Simulation summary

Ga4Cu2Fe (space group I4/mmm, #139), biaxially strained by -2% in the (100) plane by HSE06 → lowest optical phonon at the zone centre (negative if imaginary) 73.28 cm⁻¹
MoPt4 (space group I4/m), -1% biaxial strain in the (001) plane by r²SCAN → lattice constant a 6.174 Å, lattice constant c 3.949 Å, density 19.33 g/cm³, mean distance to the nearest neighbour 2.736 Å, shortest distance from Mo to its first shell of neighbours 2.758 Å, longest distance from Mo to its first shell of neighbours 2.761 Å